| Compound | Symmetry | Functional | Mean interband ε2 from 800 to 2500 nm |
|---|---|---|---|
| orthorhombic Al5 Ce1 Cu2 | Immm | r²SCAN | 41 |